Computed values

Ru2NiCu (R-3m), (11-20) surface, 3.9 Å film
functional: GGA-PBEsol
mean nearest-neighbor separation: 2.419 Å
geometric slab thickness excluding atomic radii: 2.472 Å
separation of the closest pair of atoms: 2.341 Å

Ga4P2AsSb(11-20) slab (R3m, No. 160), film thickness 10.2 Å
functional: GGA-PBE
mean nearest-neighbor separation: 2.421 Å
geometric slab thickness excluding atomic radii: 9.319 Å
separation of the closest pair of atoms: 2.341 Å

rock-salt ZnO (Fm-3m), (110) surface, 6.0 Å film
functional: GGA-PBEsol
mean nearest-neighbor separation: 2.003 Å
geometric slab thickness excluding atomic radii: 4.433 Å
separation of the closest pair of atoms: 2.000 Å

ScCoSn(110) slab (Fmmm, No. 69), film thickness 9.1 Å
functional: GGA-PBEsol
mean nearest-neighbor separation: 2.518 Å
geometric slab thickness excluding atomic radii: 8.562 Å
separation of the closest pair of atoms: 2.388 Å

Li2ScAg2 (C2/m), (110) surface, 6.9 Å film
functional: GGA-PBEsol
mean nearest-neighbor separation: 2.687 Å
geometric slab thickness excluding atomic radii: 7.202 Å
separation of the closest pair of atoms: 2.634 Å

gupeiite (triiron silicide), (110)-oriented surface, film thickness 7.8 Å
functional: GGA-PBEsol
mean nearest-neighbor separation: 2.393 Å
geometric slab thickness excluding atomic radii: 5.999 Å
separation of the closest pair of atoms: 2.381 Å

HfPdBi (I4mm), (110) surface, 9.6 Å film
functional: GGA-PBE
mean nearest-neighbor separation: 2.808 Å
geometric slab thickness excluding atomic radii: 7.563 Å
separation of the closest pair of atoms: 2.606 Å

MgZn2SeTe2(010) slab (Imm2, No. 44), film thickness 6.4 Å
functional: GGA-PBEsol
mean nearest-neighbor separation: 2.547 Å
geometric slab thickness excluding atomic radii: 4.758 Å
separation of the closest pair of atoms: 2.441 Å

L12 lanthanum tristannide(111) slab, film thickness 8.3 Å
functional: GGA-PBE
mean nearest-neighbor separation: 3.184 Å
geometric slab thickness excluding atomic radii: 5.635 Å
separation of the closest pair of atoms: 3.089 Å

Co, (001) film, about 10 Å thick, with Cu for the outermost Co
functional: GGA-PBEsol
mean nearest-neighbor separation: 2.436 Å
thickness d from the bottommost to the topmost atom: 8.712 Å
nearest-neighbour separation between a substitutional atom and the host film: 2.486 Å

ordered Zr0.4Ti0.6N(100) slab (C2/m, No. 12), film thickness 9.0 Å
functional: GGA-PBE
mean nearest-neighbor separation: 2.053 Å
geometric slab thickness excluding atomic radii: 7.780 Å
separation of the closest pair of atoms: 1.910 Å

In3GaSe3S, two-dimensional (2D) nanosheet
functional: GGA-PBEsol
mean nearest-neighbor separation: 2.513 Å
thickness d from the bottommost to the topmost atom: 5.382 Å
unit-cell parameter a: 7.764 Å
lattice constant b: 13.47 Å
average bond length from Se to its 3 closest atoms: 2.589 Å
average bond length from S to its 3 closest atoms: 2.494 Å

TiRhCoAl(110) slab (P4mm, No. 99), film thickness 8.5 Å
functional: GGA-PBEsol
mean nearest-neighbor separation: 2.457 Å
geometric slab thickness excluding atomic radii: 6.559 Å
separation of the closest pair of atoms: 2.313 Å

HfNi2Sb(10-10) slab (P63/mmc, No. 194), film thickness 3.6 Å
functional: r²SCAN
mean nearest-neighbor separation: 2.428 Å
geometric slab thickness excluding atomic radii: 2.678 Å
separation of the closest pair of atoms: 2.368 Å

ThCr2Si2-type YIr2Si2(100) slab, film thickness 10.0 Å
functional: DFT-LDA
mean nearest-neighbor separation: 2.475 Å
geometric slab thickness excluding atomic radii: 8.430 Å
separation of the closest pair of atoms: 2.313 Å

Ti2Mo3(100) slab (C2/m, No. 12), film thickness 12.7 Å
functional: GGA-PBEsol
mean nearest-neighbor separation: 2.576 Å
geometric slab thickness excluding atomic radii: 11.05 Å
separation of the closest pair of atoms: 2.479 Å

PbSn4Te5(110) slab (I4/mmm, No. 139), film thickness 12.9 Å
functional: GGA-PBE
mean nearest-neighbor separation: 3.024 Å
geometric slab thickness excluding atomic radii: 9.941 Å
separation of the closest pair of atoms: 2.990 Å

Re3Ni (P63/mmc), (0001) surface, 8.7 Å film
functional: GGA-PBE
mean nearest-neighbor separation: 2.590 Å
geometric slab thickness excluding atomic radii: 6.495 Å
separation of the closest pair of atoms: 2.567 Å

InAlPAs(11-20) slab (R3m, No. 160), film thickness 6.1 Å
functional: GGA-PBEsol
mean nearest-neighbor separation: 2.433 Å
geometric slab thickness excluding atomic radii: 4.826 Å
separation of the closest pair of atoms: 2.348 Å

InBNP(11-20) slab (R3m, No. 160), film thickness 8.5 Å
functional: GGA-PBE
mean nearest-neighbor separation: 1.774 Å
geometric slab thickness excluding atomic radii: 6.893 Å
separation of the closest pair of atoms: 1.402 Å

Hf2TaS2Se4 (Cm, No. 8), two-dimensional (2D) nanosheet, 2-layer
functional: PBE+D3(BJ)
mean nearest-neighbor separation: 2.570 Å
thickness d from the bottommost to the topmost atom: 9.343 Å
mean interlayer d-spacing: 6.046 Å

LaY (P-6m2), (11-20) surface, 7.2 Å film
functional: GGA-PBEsol
mean nearest-neighbor separation: 3.466 Å
geometric slab thickness excluding atomic radii: 5.561 Å
separation of the closest pair of atoms: 3.447 Å

NbW2Mo2(100) slab (C2/m, No. 12), film thickness 19.6 Å
functional: GGA-PBE
mean nearest-neighbor separation: 2.690 Å
geometric slab thickness excluding atomic radii: 17.97 Å
separation of the closest pair of atoms: 2.598 Å

Al2CTe(11-20) slab (R3m, No. 160), film thickness 3.6 Å
functional: GGA-PBEsol
mean nearest-neighbor separation: 2.062 Å
geometric slab thickness excluding atomic radii: 2.692 Å
separation of the closest pair of atoms: 1.868 Å

In6As3SbP2(10-10) slab (P31m, No. 157), film thickness 12.9 Å
functional: GGA-PBEsol
mean nearest-neighbor separation: 2.579 Å
geometric slab thickness excluding atomic radii: 11.32 Å
separation of the closest pair of atoms: 2.490 Å

aluminium tantalate(110) slab (C2/m, No. 12), film thickness 10.9 Å
functional: GGA-PBE
mean nearest-neighbor separation: 1.860 Å
geometric slab thickness excluding atomic radii: 9.906 Å
separation of the closest pair of atoms: 1.812 Å

Ni2AuSn (Cmcm), (001) surface, 6.5 Å film
functional: GGA-PBEsol
mean nearest-neighbor separation: 2.582 Å
geometric slab thickness excluding atomic radii: 4.638 Å
separation of the closest pair of atoms: 2.501 Å

ZnSnCTe(11-20) slab (R3m, No. 160), film thickness 5.7 Å
functional: GGA-PBEsol
mean nearest-neighbor separation: 2.088 Å
geometric slab thickness excluding atomic radii: 4.685 Å
separation of the closest pair of atoms: 1.439 Å

ordered Hf0.5Ti0.5Si2(010) slab (Amm2, No. 38), film thickness 3.6 Å
functional: GGA-PBE
mean nearest-neighbor separation: 2.440 Å
geometric slab thickness excluding atomic radii: 4.668 Å
separation of the closest pair of atoms: 2.349 Å

ordered InSe0.5S0.5 (P21/m, No. 11), two-dimensional (2D) nanosheet, 1-layer-thick film
functional: PBE+D3(BJ)
mean nearest-neighbor separation: 2.601 Å
thickness d from the bottommost to the topmost atom: 3.445 Å
unit-cell parameter a: 3.966 Å
lattice constant b: 11.03 Å

In2AlP2Sb(010) slab (Imm2, No. 44), film thickness 8.6 Å
functional: r²SCAN
mean nearest-neighbor separation: 2.518 Å
geometric slab thickness excluding atomic radii: 6.977 Å
separation of the closest pair of atoms: 2.397 Å

BiVP2Br2 (Pm, No. 6), two-dimensional (2D) nanosheet, 2-layer
functional: PBE+D3(BJ)
mean nearest-neighbor separation: 2.487 Å
thickness d from the bottommost to the topmost atom: 8.959 Å
mean interlayer d-spacing: 5.765 Å